Calculated properties

| Crystal | Space group | Case | Functional | Result |
|---|---|---|---|---|
| MgSnO3 | R32 | -1.2% uniaxial strain along [11-20] | rigid-ion Morse (force field) | elastic strain energy 0.994 meV atom⁻¹; uniaxial stress σ (positive in tension) -2.326 GPa |
| orthorhombic Sn₈AuNi | C222, No. 21 | (001) biaxial strain, ε = +2% | SevenNet-l3i5 (machine-learned potential) | elastic strain energy 3.263 meV atom⁻¹; half-trace of the in-plane stress tensor (compression negative) 1.024 GPa |
| Ga5AlAs6 | C222 | -1% biaxial strain in the (001) plane | GFN1-xTB (tight binding) | elastic strain energy 1.178 meV atom⁻¹; half-trace of the in-plane stress tensor (compression negative) -0.841 GPa |
| orthorhombic MnNbB₄ | Pmmm, No. 47 | uniaxially strained by -3% along [010] | MACE-MPA-0 (machine-learned potential) | elastic strain energy 5.886 meV atom⁻¹; uniaxial stress σ (positive in tension) -7.222 GPa |
| zinc-blende aluminum monophosphide | - | (110) biaxial strain, ε = +1.2% | GFN1-xTB (tight binding) | elastic strain energy 2.598 meV atom⁻¹; half-trace of the in-plane stress tensor (compression negative) 1.591 GPa |
| Ti4TaNb2Al9 | Pmmm | +2% biaxial strain in the (010) plane | PET-OMat-S (machine-learned potential) | elastic strain energy 9.024 meV atom⁻¹; half-trace of the in-plane stress tensor (compression negative) 4.420 GPa |
| 4H-carborundum | - | (11-20) biaxial strain, ε = +0.8% | EDIP (force field) | elastic strain energy 2.032 meV atom⁻¹; half-trace of the in-plane stress tensor (compression negative) 3.878 GPa |
| Mg3CdF8 | Cmmm | +4.5% uniaxial strain along [100] | PET-OMAD-S (machine-learned potential) | elastic strain energy 10.78 meV atom⁻¹; uniaxial stress σ (positive in tension) 6.188 GPa |
| orthorhombic Cd₇S₃Se₂Te₂ | Imm2, No. 44 | (010) biaxial strain, ε = +1% | SevenNet-l3i5 (machine-learned potential) | elastic strain energy 1.256 meV atom⁻¹; half-trace of the in-plane stress tensor (compression negative) 0.674 GPa |
| TaNbP2 | Imm2 | +1.5% biaxial strain in the (001) plane | GGA-PBEsol | elastic strain energy 7.840 meV atom⁻¹; half-trace of the in-plane stress tensor (compression negative) 5.537 GPa |
| TiSn3S4Se4 | Cm | +3% uniaxial strain along [100] | PET-OMAD-S (machine-learned potential) | elastic strain energy 3.980 meV atom⁻¹; uniaxial stress σ (positive in tension) 1.783 GPa |
| Mg2ZnO3 | P-3m1 | +2.4% biaxial strain in the (0001) plane, other dimensions held | DFT-LDA | elastic strain energy 13.86 meV atom⁻¹; half-trace of the in-plane stress tensor (compression negative) 9.397 GPa |